First-principles data

## CoAl11 intermetallic (P-3m1), neutral interstitial boron, supercell of 48 atoms
GGA-PBEsol results
electronic DOS in a window of about ±0.4 eV centered on the Fermi energy: 0.465 states/eV per atom
degree of spin polarisation around EF: -8.82 %
maximum spin magnetic moment on a single atom: 0.583 Bohr magnetons

## copper(I) hexafluoroantimonate (P-31c), substitutional nickel on the copper site, substituted fraction x = 1/6
r²SCAN results
electronic DOS in a window of about ±0.4 eV centered on the Fermi energy: 0.165 states/eV per atom
degree of spin polarisation around EF: -32.16 %
net spin magnetic moment per cell: 1.939 Bohr magnetons
maximum spin magnetic moment on a single atom: 1.721 Bohr magnetons

## Ta2Ru5Al3 intermetallic (P-1), substitutional mercury on the aluminum site (site 1 of 2), substituted fraction x = 1/9
GGA-PBEsol results
electronic DOS in a window of about ±0.4 eV centered on the Fermi energy: 0.427 states/eV per atom

## Pd2NiSn4 intermetallic (R-3m), substitutional antimony on the tin site (7-fold site), substituted fraction x = 1/16
rev-vdW-DF2 results
electronic DOS in a window of about ±0.4 eV centered on the Fermi energy: 0.400 states/eV per atom